Calculated properties

Formula & Symmetry & Case & Functional & Remark & Electron effective mass [mₑ] & measured \\
\hline
triclinic CdKFBrCl & P1, No. 1 & - & GGA-PBEsol & - & 0.44 & - \\
wurtzite GaP & - & P = 6 GPa & HSE & - & 0.30 & GaP (zincblende, F-43m) at ambient pressure: electron mass = 0.35 m_e (X minimum) \\
BaCa3Te4 & Cmmm & - & GGA-PBEsol & doubtful & 0.35 & - \\
monoclinic Ti3SrBa2O9 & Cm, No. 8 & - & GGA-PBEsol & - & 0.77 & - \\